DFT results

1. In3Te2 [P-3m1]: RPBE (remark: on (0001)) potential of zero charge in RPBE 0.20 V, double layer's capacitance in RPBE 13.2 μF/cm²
2. NaBiS2 [P41212]: r2SCAN+rVV10 formation energy -0.88 eV per atom
3. Sc3PdCu [P4/nmm], (001) surface: r2SCAN work function 3.54 eV
4. ordered TiVGa0.5Al0.5C [P-6m2]: r2SCAN volume 12.6 Å³ per atom
5. Ba2MnUO6 [I4/m]: r2SCAN+U formation energy -3.12 eV per atom
6. PbLu15W7TcO48 [P1]: r2SCANh calculated band gap 1.81 eV
7. BaSr2(O2)3 [C2/m]: r2SCAN formation energy -2.08 eV per atom
8. GdLuGaAlO6 [I41/a]: HSE06 (remark: without LO-TO splitting) highest zone-center phonon frequency 795 cm⁻¹